Crystal, Theory, Total magnetic moment per atom [Bohr magnetons per atom]
tetragonal molybdenum(IV) oxide, DFT (PBE), 0.67